{"formula": "tetragonal CoGdSrO4", "sg": "I4mm", "xc": "r2SCAN+U", "mean Bader basin volume (Sr) [Å³]": 15.1, "mean Bader basin volume (Gd) [Å³]": 14.6, "mean Bader basin volume (Co) [Å³]": 7.0, "mean Bader basin volume (O) [Å³]": 12.1}
{"formula": "Na3Ag3Sb2", "sg": "R-3m", "xc": "r2SCAN+rVV10", "mean electron effective mass [electron masses]": 0.24}
{"formula": "tetragonal Ga2Pt9Sb", "sg": "P4/mmm", "xc": "r²SCAN", "nearest neighbours (Pt–Ga) [Å]": 2.72, "nearest neighbours (Pt–Pt) [Å]": 2.76, "nearest neighbours (Pt–Sb) [Å]": 2.80}
{"formula": "Mg6PdAg2", "sg": "P-3m1", "xc": "r²SCAN", "states at the Fermi level per eV per atom of its element (Pd 4d)": 0.12, "states at the Fermi level per eV per atom of its element (Ag 4d)": 0.026}
{"formula": "monoclinic RuNaF5", "sg": "C2/c", "xc": "r²SCAN", "calculated least direct gap [eV]": 0.92}
{"formula": "monoclinic PaAcSr2Sb4", "sg": "P2/m", "xc": "r2SCAN with spin–orbit coupling", "valence spin splitting [meV]": 0.00, "valence spin splitting coefficient α [eV Å]": 0.00, "conduction spin splitting [meV]": 0.00, "conduction spin splitting coefficient α [eV Å]": 0.00}
{"formula": "tetragonal FeMn", "sg": "P4/nmm", "xc": "r²SCAN", "states at the Fermi level per eV per atom of its element (Mn 3d)": 0.42, "states at the Fermi level per eV per atom of its element (Fe 3d)": 0.52}
{"formula": "monoclinic TaBiSr2O6", "sg": "C2/m", "xc": "r²SCAN", "bulk over shear modulus": 2.60, "longitudinal sound speed [km/s]": 5.32, "transverse sound speed [km/s]": 2.68, "mean sound speed [km/s]": 3.01, "Debye temperature [K]": 365, "minimum lattice thermal conductivity [W/(m K)]": 0.99}